First-principles data

crystal  case  method  remark  result
Ge(100)-(2×1), with one H on each dimer atom  band of the antisymmetric N-C stretch of CH3 bonded to N (mixed with the skeletal bend at Ge bonded to three Ge and N; rock of CH3 bonded to N; one mode per cell) at the reacting site after the step Ge-H* + SiMe3(NMe2) → Ge-NMe2* + SiHMe3, 1.3 nm² cell  GGA-PBEsol  the product may have lower forms  average length of the stretching bonds 1.447 Å
(2×1) Si(001) with H termination everywhere else  band of the Si-Si stretch of SiH3 bonded to Si (mixed with the motion of the slab's own bonds; 2 modes per cell) at the reacting site after the step Si2H6(g) → SiH3* + SiH3* (at the two atoms of one dimer (bare Si and bare Si)), 2.4 nm² cell  rev-vdW-DF2  the product may have lower forms  average length of the stretching bonds 2.346 Å
β-Si$_3$N$_4$(0001) (NH$_2$: 6.0 nm⁻², NH: 6.0 nm⁻²)  band of the symmetric Mo-Cl stretch of Cl bonded to Mo (one mode per cell) at the reacting site after the step N-H* + MoCl5 → N-MoCl4* + HCl, 1.5 nm² cell  r2SCAN+rVV10  the product may have lower forms  average length of the stretching bonds 2.352 Å; Cartesian harmonic force constant k coupling the two atoms along their bond 8.9 eV/Å²
low-cristobalite SiO$_2$(101) (single-silanol coverage: 4.9 nm⁻²)  band of the symmetric C-H stretch of CH3 bonded to N (2 modes per cell) at the reacting site after the step O-Hf(C5H5)(NMe2)2* → O-HfH(C5H5)(NMe2)* + MeN=CH2 (earlier: HfCp(NMe2)3 binds at O-H and loses NMe2 as HNMe2), 1.6 nm² cell  rev-vdW-DF2  the product may have lower forms  average length of the stretching bonds 1.108 Å
hydroxylated rutile SnO2(110), with 4.7 terminal OH and 4.7 bridging OH per nm²  band of the O-H stretch of weakly hydrogen-bonded OH bonded to Sn (6 modes per cell), 1.3 nm² cell  GGA-PBEsol  -  average length of the stretching bonds 0.981 Å
hydroxyl-terminated α-Al$_2$O$_3$(0001) (15.3 μ-OH/nm²)  band of the O-H stretch of hydrogen-bonded OH bonded to two Al (the higher in wavenumber of 2 such; one mode per cell) at the reacting site after the step O-H* + SiMe3(NMe2) → O-SiMe3* + HNMe2, 1.4 nm² cell  rev-vdW-DF2  the product may have lower forms  average length of the stretching bonds 0.973 Å
fluorinated monoclinic HfO2(-111), with 18.3 F per nm²  band of the Hf-F stretch of F bonded to Hf (6 modes per cell), 1.3 nm² cell  GGA-PBEsol  -  average length of the stretching bonds 1.890 Å
bare Ru(0001)  band of the B-Cl stretch of Cl bonded to B and Ru (mixed with the Ru-B stretch of B bonded to two Cl and three Ru; one mode per cell) at the reacting site after the step BCl3 → BCl2* + Cl*, 1.0 nm² cell  rev-vdW-DF2  the product may have lower forms  average length of the stretching bonds 1.883 Å
hydroxylated MgO(111), with 13.1 bridging OH per nm²  band of the O-H stretch of weakly hydrogen-bonded OH bonded to three Mg (3 modes per cell) at the reacting site after the step O-H* + SiMe3(NMe2) → O-SiMe3* + HNMe2, 0.9 nm² cell  r2SCAN+rVV10  the product may have lower forms  average length of the stretching bonds 0.952 Å; Cartesian harmonic force constant k coupling the two atoms along their bond 53.0 eV/Å²; H···C hydrogen bond distance 2.24 Å
amorphous Si2N2O with 1.7 NH2, 3.4 OH and 3.4 NH per nm²  band of the symmetric N-H stretch of NH2 bonded to Si (2 modes per cell), 1.2 nm² cell  r2SCAN+rVV10  one small patch, and a learned potential made the glass  average length of the stretching bonds 1.011 Å; Cartesian harmonic force constant k coupling the two atoms along their bond 42.2 eV/Å²
saturated AlN(10-10) with one Al–NH$_2$ bond per topmost Al and one N–H bond per topmost N  band of the antisymmetric N-H stretch of weakly hydrogen-bonded NH2 bonded to Al (one mode per cell) at the reacting site after the step N-H* + Hf(NMe2)4 → N-Hf(NMe2)3* + HNMe2, 0.9 nm² cell  r2SCAN+rVV10  the product may have lower forms  average length of the stretching bonds 1.013 Å; H···N hydrogen bond distance 2.47 Å
hydroxylated bixbyite In$_2$O$_3$(111) surface with 3.4 bridging OH/nm²  band of the antisymmetric Hf-Cl stretch of Cl bonded to Hf (mixed with the skeletal bend at In bonded to six O; the higher in wavenumber of 2 such; one mode per cell) at the reacting site after the step O-H* + HfCl4 → O-HfCl3* + HCl, 1.8 nm² cell  r2SCAN+rVV10  the product may have lower forms  average length of the stretching bonds 2.353 Å; Cartesian harmonic force constant k coupling the two atoms along their bond 12.9 eV/Å²
(010) facet of beta-phase Ga$_2$O$_3$ hydroxylated to 5.8 terminal and 5.8 bridging OH sites per nm²  band of the O-H stretch of hydrogen-bonded OH bonded to two Ga (the 4th highest in wavenumber of 4 such; 2 modes per cell), 1.4 nm² cell  rev-vdW-DF2  -  average length of the stretching bonds 1.027 Å
H-passivated Si$_{0.5}$Ge$_{0.5}$(100)-2×1 surface with one H atom per dimer atom  band of the symmetric C-H stretch of CH3 bonded to N (6 modes per cell) at the reacting site after the step Si-H* + Hf(NMe2)4 → Si-Hf(NMe2)3* + HNMe2, 1.2 nm² cell  r2SCAN+rVV10  one random arrangement of the alloy; the product may have lower forms  average length of the stretching bonds 1.101 Å; Cartesian harmonic force constant k coupling the two atoms along their bond 27.5 eV/Å²